Within WC, ZnCdO4 [P21/c, No. 14] is found to have a computed band gap of 1.8 eV.
H4NF-III was studied in HSE06, where its computed band gap equals 8.7 eV.